{"compound": "Ca3GeO5", "space_group": "P-43m", "system": "-0.5% biaxial strain in the (001) plane", "method": "PBEsol", "volume per atom [Å^3/atom]": 14.2}
{"compound": "η2-AlCu", "space_group": "C2/m", "system": "+1.5% biaxial strain parallel to (001)", "method": "BLYP", "density of states within about 0.2 eV of the Fermi energy [states/eV per atom]": 0.222, "energy relative to the unstrained structure [meV per atom]": 3.928, "avg. in-plane stress (+ = tension) [GPa]": 2.742}
{"compound": "manganese cobalt aluminum germanide Mn₂Co₄AlGe", "space_group": "P4/mmm", "system": "+3% [001] uniaxial strain, lateral dimensions fixed", "method": "r²SCAN", "total magnetic moment per atom [μB/atom]": 1.15}
{"compound": "calcium zinc arsenide CaZnAs", "space_group": "C2/m", "method": "HSE06", "computed lowest direct band-gap energy E_dir [eV]": 1.220, "Voigt–Reuss–Hill shear modulus [GPa]": 27.97, "Young's modulus (Voigt–Reuss–Hill average) [GPa]": 71.38, "Poisson's ratio ν_H in the Hill approximation": 0.276, "polycrystalline longitudinal elastic wave velocity v_l [km s⁻¹]": 4.570, "polycrystalline shear wave velocity [km s⁻¹]": 2.542}
{"compound": "sodium strontium tantalum oxide NaSr₄Ta₃O₁₂", "space_group": "Im3̄m", "method": "HSE06+BSE", "lowest direct exciton binding energy [eV]": 1.004, "lowest bright exciton energy [eV]": 3.942, "n(589 nm) with excitonic effects": 2.095}
{"compound": "La2Pt3Ag3", "space_group": "Amm2", "system": "+3.6% biaxial strain in the (001) plane", "method": "r²SCAN", "lattice parameter a [Å]": 4.758, "cell parameter along the b axis [Å]": 6.056, "unit-cell parameter c [Å]": 12.01, "density [g/cm³]": 11.39, "nearest-neighbor distance averaged over all atoms [Å]": 2.874, "minimum first-shell coordination distance d_min of Ag [Å]": 2.799}
{"compound": "Ga2SeTe2", "space_group": "Imm2", "method": "PBEsol", "Θ_D (elastic) [K]": 194.5}
{"compound": "GaAl₂P₂As", "space_group": "P3m1", "method": "r²SCAN", "reciprocal of the direction-averaged inverse hole effective mass [m₀]": 0.274}
{"compound": "Pt", "space_group": "R-3m", "system": "+2% biaxial strain in the (0001) plane", "method": "HSE06", "remark": "doubtful", "energy relative to the unstrained structure [meV per atom]": 14.54}
{"compound": "silver aluminum titanium selenide AgAlTiSe₄", "space_group": "I4̄", "method": "CAM-B3LYP", "strong-absorption onset (α = 10 μm⁻¹) [eV]": 5.235, "reflectance (589 nm) [%]": 15.00, "n(589 nm)": 2.264, "imaginary part of the refractive index at 589 nm": 0.000, "n(193 nm)": 2.639, "imaginary part of the refractive index at 193 nm": 1.516}
{"compound": "Cd₄ZnHgSe₅Te", "space_group": "Cm", "system": "-3% [001] uniaxial strain", "method": "Stillinger-Weber (force field)", "volume per atom [Å^3/atom]": 27.5}
{"compound": "TiZrN2", "space_group": "P-6m2", "method": "PBEsol+DMFT", "largest long-lived d-shell local moment in the paramagnetic state [μ_B]": 0.062, "largest instantaneous d-shell magnetic moment [μ_B]": 1.392, "mass enhancement m*/m": 1.083}
{"compound": "C₆H₁₀BrNPbS₂", "space_group": "P1̄", "method": "vdW-DF3-opt1", "reciprocal of the direction-averaged inverse hole effective mass [m₀]": 2.692}
{"compound": "intermetallic MnCu₅Al", "space_group": "P4/mmm", "method": "PBEsol", "remark": "not the ground state", "polycrystalline longitudinal elastic wave velocity v_l [km s⁻¹]": 4.825, "polycrystalline shear wave velocity [km s⁻¹]": 2.137, "Θ_D (elastic) [K]": 304.2}
{"compound": "intermetallic Pd₄Co₅", "space_group": "I4/mmm", "system": "spin polarization neglected", "method": "MS-PBEl", "volume per atom [Å^3/atom]": 12.2}
{"compound": "magnesium zinc oxide MgZn₂O₃", "space_group": "P3m1", "method": "PBEsol", "volume per atom [Å^3/atom]": 11.8}
{"compound": "sodium strontium iron nitride NaSr₂Fe₂N₃", "space_group": "Cc", "method": "r²SCAN", "remark": "doubtful", "reciprocal of the direction-averaged inverse hole effective mass [m₀]": 1.220}
{"compound": "intermetallic ScPtNiCu", "space_group": "Pmmm", "method": "PBEsol+DMFT", "largest long-lived d-shell local moment in the paramagnetic state [μ_B]": 0.027, "largest instantaneous d-shell magnetic moment [μ_B]": 0.983, "mass enhancement m*/m": 1.099}
{"compound": "Ag₄Fe₂Sn₂Se₇S", "space_group": "Pm", "system": "under an applied pressure of 4 GPa", "method": "PBEsol+DMFT", "computed band gap [eV]": 0.27}
{"compound": "Sn5C4Si", "space_group": "Cm", "method": "BEEF-vdW", "density of states within about 0.2 eV of the Fermi energy [states/eV per atom]": 0.131}
{"compound": "potassium thallium niobium oxide K₂TlNbO₄", "space_group": "I4̄2m", "method": "PBEsol", "reciprocal of the direction-averaged inverse hole effective mass [m₀]": 2.060}
{"compound": "Ti2Ta5", "space_group": "I4/mmm", "method": "EAM (force field)", "volume per atom [Å^3/atom]": 18.0}
{"compound": "palladium nickel sulfide Pd₉Ni₂S", "space_group": "P4/mmm", "method": "MACE-MPA-0 (machine-learned potential)", "heat of formation [eV atom⁻¹]": 0.05}
{"compound": "intermetallic FeZn₂Al₆", "space_group": "P6̄2m", "system": "biaxially strained by +1% in the (0001) plane, cell otherwise fixed", "method": "rMS-RPBEl", "density of states within about 0.2 eV of the Fermi energy [states/eV per atom]": 0.406}